First-principles data

crystal & case & functional & remark & total electron-impact ionization cross section at 8 eV [Å²] & total electron-impact ionization cross section at 10 eV [Å²] & total electron-impact ionization cross section at 12 eV [Å²] & total electron-impact ionization cross section at 15 eV [Å²] & total electron-impact ionization cross section at 20 eV [Å²] & total electron-impact ionization cross section at 30 eV [Å²] \\
\hline
gaseous Ru(NMe2)3 & name: tris(dimethylamido)ruthenium & binary-encounter-Bethe (BEB) theory on Hartree-Fock orbitals with an ωB97M-V threshold & not checked against measurements; its ionization threshold is unsure; Hartree-Fock's electronic state may differ from DFT's & 0.104 & 0.599 & 1.77 & 4.11 & 9.98 & 19.0 \\